Computed values

According to DFT-r2SCAN, Bi substituting for Ti (site 1 of 2) in HfWTi2O8 in Pmm2 (1 in 4) (remark: doubtful: the average over energy may be far from the value at the Fermi level itself, and can even change the other way) has a D(E) averaged from about 0.4 eV below to about 0.4 eV above EF of 0.178 states/eV per atom. According to rev-vdW-DF2, ordered Sn0.5Ge0.5Se in No. 26 has an a-axis lattice constant of 4.024 angstrom, a lattice constant b of 4.466 angstrom, a unit-cell edge length c of 11.32 angstrom, a volumetric mass density of 5.702 g/cc, a nearest-neighbor distance averaged over all atoms of 2.634 angstrom and a mean interlayer spacing ⟨d⟩ of 5.660 angstrom. At the DFT-PBE level, spinel MnRh2O4 (remark: not the ground state) shows a heat of formation of -0.95 eV atom⁻¹. At the DFT-r2SCAN level, the (111) surface plane of alpha-tin in No. 227 (15.1 Å film, hydrogen-capped) shows an ionization potential (IP) of 4.64 eV. At the LDA (VWN) level, the (100) surface of GaAl in Aem2 (9.1 Å film) (remark: doubtful: it includes the strain energy of another functional's geometry) shows a surface formation energy of 0.84 J/m^2. At the DFT (LDA) level, TaMoS4 in No. 59 shows a V/N of 17.5 Å^3/atom. At the DFT-PBE level, the (11-20) surface plane of Cd3SSeTe in No. 156 (8.7 Å film) shows an electron affinity of 4.10 eV. According to DFT-PBE, a neutral Mn vacancy in MnSe in R-3m (28-atom cell) (remark: doubtful: the moment doesn't fit the electron count, so bands are partly filled on this k-mesh) has a theoretical widest DOS gap near the Fermi level EF of 0.445 eV and a theoretical occupied-unoccupied gap of 0.000 eV. Measurements on undoped MnSe (NaCl type, Fm-3m) find a band gap of 2.5 eV. At the DFT-PBE level, the (001) surface plane of zirconium germanate (ZrGeO4) in No. 88 (5.3 Å film) shows a theoretical lowest direct bandgap of 3.465 eV. According to PET-OMat-S (machine-learned potential), the (100) surface plane of ordered Zr0.5Ti0.5N in No. 59 (9.3 Å film) has a surface formation energy of 2.09 J/m^2. According to SevenNet-0 (machine-learned potential), a neutral N monovacancy (site 6 of 6) in Sc8InGaAl2N12 in No. 2 (24-atom cell, from the pure elements) has a defect formation enthalpy ΔHf of 4.13 eV. At the DFT-r2SCAN level, a Se-for-S substitution (next to 1 Mo and 2 W) in a sheet of ordered W0.5Mo0.5S2 (1 in 24) (remark: doubtful) shows an ionization potential (IP) of 5.95 eV. According to HSE06@PBE, the (001) surface plane of magnesium oxide (MgO) in No. 225 (8.3 Å film) has an electron affinity of 1.28 eV. Experimentally, MgO (Fm-3m) has an electron affinity of 1 eV. At the DFT-PBE level, the (10-10) surface plane of Li3Al2GaO6 in No. 157 (4.6 Å film) shows an ionization potential (IP) of 6.01 eV. According to DFT (LDA), the (010) surface plane of Si4CGe3 in No. 8 (7.3 Å film) has a nearest-neighbor distance averaged over all atoms of 2.110 angstrom, a film thickness (nucleus to nucleus) of 6.890 angstrom and a shortest interatomic distance of 1.789 angstrom. According to DFT-r2SCAN, Hf2Zr2N3 in No. 160 (under -0.8% of biaxial strain in the (0001) plane (on the ordered crystal's own axes)) (remark: doubtful) has a D(E) averaged from about 0.4 eV below to about 0.4 eV above EF of 0.416 states/eV per atom. At the DFT-PBE level, the (100) surface plane of Ta2Nb3WC6 in No. 12 (4.7 Å film) (remark: doubtful: it includes the strain energy of another functional's geometry) shows a surface formation energy of 3.20 J/m^2. At the PBE+D3(BJ) level, VS2 in P-3m1 shows a V/N of 16.0 Å^3/atom. According to vdW-DF-cx, the (001) surface plane of ordered Zr0.5Ti0.5O2 in No. 4 (5.1 Å film) has an electron affinity of 1.70 eV. According to DFT-PBEsol, ordered In0.4Ga0.2Al0.4As0.2Sb0.8 in No. 5 has a mixing enthalpy with respect to Imm2 Ga3Al2AsSb4 and Imm2 In3Al2AsSb4 of 3.552 meV atom⁻¹. According to DFT (LDA), a 2D form of SnPtSe4 in No. 10 (1 layer) has a theoretical energy gap of 0.80 eV. According to DFT-PBE, a Pd-for-Ni substitution in PtNiSi2 in No. 31 (under -3.6% of biaxial strain in the (010) plane (on the ordered crystal's own axes), 12.5% Pd) has a D(E) averaged from about 0.4 eV below to about 0.4 eV above EF of 0.288 states/eV per atom. At the PBE+D3(BJ) level, TiAsCl in P3m1 (remark: doubtful) shows an electron effective mass m* of 4.32 m0. According to rev-vdW-DF2, a P-for-Se substitution (next to 3 Mo) in TaMoSe4 in No. 187 (1 in 16) has an energy of substitution of 1.20 eV.